First-principles data

Q: What does r2SCAN+U give for ZnV2O4(OH)2 [Pnma]?
A: The calculated band gap is 1.08 eV.

Task: estimate the DFT (r2SCAN) result for a neutral Ge vacancy defect (v$_{\mathrm{Ge}}$) in orthorhombic lithium metagermanate [No. 36].
Answer: change of the net moment by a vacancy 2 μB

Q: What does DFT (r2SCAN) give for interstitial C in ScNi4Si [P63/mmc]?
A: The binding energy of one added C atom is -0.44 eV, the volume that one added C atom takes up is 0.2 Å³ and the change of the cell's net moment with one C atom added is 0.00 μB.

Q: What does DFT (r2SCAN) give for triclinic Ag3 K1 O24 Ru2 S6 [No. 2]?
A: The density is 3.72 g/cm³, the energy above competing phases is 25 meV/atom and the cohesive energy is 4.22 eV/atom.

Task: estimate the DFT (r2SCAN) result for monoclinic diboron trisulfide [No. 9].
Answer: shear modulus 74 GPa and Young's modulus 172 GPa

Q: What does r2SCAN+U give for monoclinic Ba14 Gd1 Na1 Ni16 O32 [No. 6]?
A: The volume is 15.6 Å³/atom.

Task: estimate the DFT (r2SCAN) result for cubic Ni5 O8 Pt1 [No. 212].
Answer: density 7.23 g/cm³ and cohesive energy 4.72 eV/atom

Q: What does DFT (PBEsol) give for monoclinic Ir4 Nb1 Zn3 [No. 12]?
A: The bulk modulus is 223 GPa.

Q: What does r2SCAN+D4 give for monoclinic N2 Te1 Zr2 [No. 11]?
A: The shear modulus is 37 GPa and the Young's modulus is 99 GPa.

Task: estimate the DFT (PBEsol) result for cubic Cu4 Ge1 Li1 [No. 216].
Answer: volume 12.9 Å³/atom

Task: estimate the DFT (r2SCAN) result for FeCo2Si6 [P-3m1].
Answer: largest atomic moment 0.66 μB, magnetisation 0.00 T, size of the spin polarisation at Fermi level 0.00 % and lead of parallel spins over the best other order -5 meV per magnetic atom

Q: What does derived from HSE06, and from the study of self-trapping (r2SCAN, with the carrier's self-interaction removed), with any spin-orbit correction give for triclinic Cl8 H8 S8 Sn1 Zn7 [No. 1]?
A: The calculated band gap, with any spin-orbit shift, less the depth of the self-trapped hole's level is 1.95 eV.

Task: estimate the a fit to the RPA's screening (on r2SCAN's bands) result for monoclinic Rb1 Sb1 [No. 14].
Answer: inverse range of the screening 1.05 Å⁻¹

Q: What does DFT (r2SCAN) give for Y2CoAl [P63/mmc]?
A: The shear modulus is 21 GPa and the Young's modulus is 54 GPa.

Task: estimate the QSGW with the vertex result for SbO(SO4)F [P21/c].
Answer: band gap by QSGW with the vertex 5.94 eV and least direct gap by QSGW with the vertex 5.94 eV

Q: What does r2SCAN+rVV10 give for monoclinic Bi1 Cs1 O2 [No. 15]?
A: The formation energy is -1.50 eV/atom.